Calculated properties

Formula  Space group  System  Functional  Remark  Result
zinc-blende BN  -  lithium-on-boron substitution  DD-RSH-CAM  -  highest stable charge q 1 e; lowest thermodynamically stable charge state -2 e
ordered AlSb0.5As0.5  No. 115  barium-on-aluminum substitution, chemically ordered alloy  hybrid DFT (HSE06)  a charge may not be stable; not checked against measurements  highest stable charge q 1 e
ordered In0.25Al0.75P  No. 215  sodium-on-indium substitution, chemically ordered alloy  r2SCAN with HSE06 band edges  -  highest stable charge q 1 e; lowest thermodynamically stable charge state -2 e
substitutional chlorine pair on neighboring S sites in opposite sublayers of substrate-free monolayer WS2 (2H phase)  -  -  dielectric-dependent range-separated hybrid r2SCAN  -  highest accessible stable charge state q 2 e; minimum stable charge state -1 e
ordered Ga0.25Al0.75P  No. 215  silicon-on-phosphorus substitution, chemically ordered alloy  hybrid DFT (HSE06)  not checked against measurements  highest stable charge q 1 e; lowest thermodynamically stable charge state -1 e
ordered Mg0.25Zn0.75Se  No. 215  vanadium-on-zinc substitution, chemically ordered alloy  DD-RSH-CAM  this method missed its lab check  highest stable charge q 1 e; lowest thermodynamically stable charge state 0.00 e
luzonite-type Ga0.75Al0.25As  -  platinum-on-aluminum substitution, chemically ordered alloy  hybrid DFT (HSE06)  -  highest stable charge q 1 e; lowest thermodynamically stable charge state -2 e
monoclinic As2Se3  No. 14  silver-on-arsenic substitution, 4e site, 3-fold Se coordination, ⟨d⟩ = 2.42 Å  DD-RSH-CAM  a further charge may be stable  highest stable charge q 2 e; lowest thermodynamically stable charge state -2 e
ordered Ga0.5Al0.5Sb  No. 115  iodine-on-antimony substitution, chemically ordered alloy  hybrid DFT (HSE06)  -  highest stable charge q 2 e; lowest thermodynamically stable charge state 0.00 e
ordered PbZr0.5Ti0.5O3  No. 160  rhodium-on-titanium substitution  r2SCAN with HSE06 band edges  a further charge may be stable  highest stable charge q 2 e
ordered In0.5Al0.5P  No. 115  iron-on-aluminum substitution  r2SCAN with HSE06 band edges  this method missed its lab check  highest stable charge q 0.00 e
hexagonal La2O3  P-3m1  Cu on La's site  r2SCAN with HSE06 band edges  the carriers may be the host's own; a charge may not be stable; a further charge may be stable; this method missed its lab check  highest stable charge q 4 e
galena (PbS)  No. 225  bismuth-on-sulfur substitution  r2SCAN+rVV10 with HSE06 band edges  this method missed its lab check  highest stable charge q 0.00 e; lowest thermodynamically stable charge state -1 e
zinc-blende CdTe  F-43m  As on Cd's site  DD-RSH-CAM  a lower state may be missing; a further charge may be stable  highest stable charge q 1 e; lowest thermodynamically stable charge state -1 e
α-BeO  -  titanium interstitial  hybrid DFT (HSE06)  a lower state may be missing; a further charge may be stable; this method missed its lab check  highest stable charge q 4 e; lowest thermodynamically stable charge state -4 e
rutile GeO2  -  beryllium-on-germanium substitution  hybrid DFT (HSE06)  a further charge may be stable  highest stable charge q 0.00 e; lowest thermodynamically stable charge state -2 e
ordered AlSb0.75As0.25  No. 215  bromine-on-arsenic substitution, chemically ordered alloy  r2SCAN+rVV10 with HSE06 band edges  a further charge may be stable  highest stable charge q 2 e; lowest thermodynamically stable charge state 0.00 e
Ge4SeS3  P-1  interstitial Cr, an ordered alloy  hybrid DFT (HSE06)  a lower state may be missing; a charge may not be stable; this method missed its lab check  highest stable charge q 3 e
zinc-blende ZnSe  -  potassium interstitial  hybrid DFT (HSE06)  a lower state may be missing; this method missed its lab check  highest stable charge q 1 e; lowest thermodynamically stable charge state 0.00 e
stibnite Sb2S3  No. 62  bismuth-on-sulfur substitution, 4c site, 3-fold coordinated by antimony, average site–Sb distance 2.75 Å  hybrid DFT (HSE06)  a charge may not be stable; not checked against measurements  highest stable charge q 7 e